DFT results

Calculations on free carriers (electrons) in γ-TeO$_2$ with r2SCAN + SOC yield a S (300 K, doping 1e+18 cm⁻³) of -521 μV K⁻¹, a S (300 K, doping 1e+19 cm⁻³) of -325 μV K⁻¹, a S (300 K, doping 1e+20 cm⁻³) of -149 μV K⁻¹ and a S (300 K, doping 1e+21 cm⁻³) of -49 μV K⁻¹.
With r2SCAN meta-GGA, we obtain for H1 O6 Sr1 Te1 V1 [P2$_1$/c] (calculated at 300 K) a median phonon MFP for thermal transport of 13 nm, a median v$_g$ (heat carriers) of 2.2 km s⁻¹ and a median relaxation time of heat-carrying phonons of 6.0 ps.
Calculations on B12 H12 Sr1 [P31c] with r2SCAN meta-GGA yield a largest thin-film piezoelectric coefficient e$_{31}$,f of 0.20 C/m² and an energy-harvesting figure of merit FOM_max of 0.91 GPa.
With r2SCAN+rVV10, we obtain for Mg1 S4 Sb2 [C2/m] (calculated at 600 K) a lattice thermal conductivity κ$_l$ in the b direction of 3.1 W/mK.
Calculations on Ba3SrTe4 [Cmmm] with r2SCAN+rVV10 yield a Ba RMS displacement per axis at 0 K of 0.041 angstrom, a Sr RMS displacement per axis at 0 K of 0.047 angstrom and a Te RMS displacement per axis at 0 K of 0.042 angstrom.
With r2SCAN meta-GGA, we obtain for HfZrGa [Fmmm] a mean onsite force constant of the hafnium atoms of 128 N/m, a mean onsite force constant of the zirconium atoms of 121 N/m and a mean onsite force constant of the gallium atoms of 133 N/m.
With r2SCAN meta-GGA, we obtain for Ba2 Ir3 O8 [C2/m] an rms vibrational amplitude of Ba in the a direction at 298 K of 0.097 angstrom, a Ba rms displacement from equilibrium along b, ⟨u_b²⟩^(1/2), at 298 K of 0.092 angstrom, a √⟨u_c²⟩ of Ba at 298 K of 0.090 angstrom, an rms vibrational amplitude of Ir in the a direction at 298 K of 0.088 angstrom, an Ir rms displacement from equilibrium along b, ⟨u_b²⟩^(1/2), at 298 K of 0.062 angstrom and a √⟨u_c²⟩ of Ir at 298 K of 0.061 angstrom.
With r2SCAN meta-GGA, we obtain for Fe1 Se5 Th2 [C2/c] (calculated at 300 K) an upper cut-off frequency enclosing 50% of the integrated spectral thermal conductivity κ(ω) of 34 cm-1 and an upper cut-off frequency enclosing 90% of the integrated spectral thermal conductivity κ(ω) of 90 cm-1.